DFT results

r²SCAN's bands fitted to HSE06's (with spin-orbit coupling) predicts that ZnAl$_2$SnN$_4$ (I$\bar{4}$) (temperature: 600, bands: hse06, doping: 21) has a HSE06+SOC band gap of the bands used (negative for band overlap) of 3.08 eV.
r²SCAN's bands fitted to HSE06's (with spin-orbit coupling) predicts that ordered RuGe$_{0.4375}$Si$_{0.5625}$ (R3) (temperature: 600, bands: hse06, doping: 19) has a HSE06+SOC band gap of the bands used (negative for band overlap) of 0.55 eV.
r²SCAN's bands fitted to HSE06's (with spin-orbit coupling) predicts that CsLa2ZnTe4I (I4/mcm) (temperature: 900, bands: hse06, doping: 19) has a HSE06+SOC band gap of the bands used (negative for band overlap) of 1.23 eV.
r²SCAN's bands fitted to HSE06's (with spin-orbit coupling) gives HgGeS (P21/m) (temperature: 600, bands: hse06, doping: 20) a HSE06+SOC band gap of the bands used (negative for band overlap) of 0.06 eV.